InAl₄P₄Sb in #160, uniaxial [112̄0] strain of -1.5%
functional: r²SCAN
total energy per atom referenced to zero strain: 1.887 meV atom⁻¹
uniaxial stress (tension positive): -1.752 GPa

Y₄Au₃Li in #123, biaxial ε_∥ = -2.4%, (001) plane
functional: PET-OMat-S (machine-learned potential)
total energy per atom referenced to zero strain: 7.101 meV atom⁻¹
mean in-plane normal stress in the tension-positive convention: -1.961 GPa

FeB-type HfSi, ε_biax = +1.5% in the (100) plane, all other strains zero
functional: MACE-MPA-0 (machine-learned potential)
total energy per atom referenced to zero strain: 8.596 meV atom⁻¹
mean in-plane normal stress in the tension-positive convention: 5.141 GPa

LuIr in P63/mmc, -2.4% uniaxial strain along [0001]
functional: HSE06
remark: doubtful
total energy per atom referenced to zero strain: 3.971 meV atom⁻¹

Ruddlesden-Popper Ba₂ZrO₄, +2% uniaxial deformation along [100], cell otherwise fixed
functional: rigid-ion Morse (force field)
total energy per atom referenced to zero strain: 5.149 meV atom⁻¹
uniaxial stress (tension positive): 4.655 GPa

Mo₄W₅ in #164, applied [11̄00]–[0001] shear of +4.5%
functional: PBEsol
remark: doubtful
total energy per atom referenced to zero strain: 15.52 meV atom⁻¹

K₃AlP₂ in #72, biaxial ε_∥ = +1.6%, (001) plane
functional: PBEsol
total energy per atom referenced to zero strain: 2.032 meV atom⁻¹
mean in-plane normal stress in the tension-positive convention: 0.699 GPa

In2Te5 in C2/m, +2.25% uniaxial strain along [010], other dimensions held
functional: r2SCAN+D3(BJ)
total energy per atom referenced to zero strain: 3.176 meV atom⁻¹
uniaxial stress (tension positive): 1.273 GPa